According to r2SCAN meta-GGA, substitutional Tc on the Ga site in cubic gallium arsenide (net charge 0 e) (remark: such values missed their lab check; one k-point can split like atoms by about 0.3 eV) has an initial-state As 3d core-level binding-energy shift relative to the perfect crystal, averaged over 4 atoms 2.4 Å from the defect center of -0.04 eV.